Calculated properties

| Formula | Symmetry | Method | Calculated E_gap [eV] |
|---|---|---|---|
| Rb2HfW3O12 | R-3m | HSE06 | 3.97 |
| monoclinic F6MgPt | C2/m, monoclinic | HSE06 | 4.61 |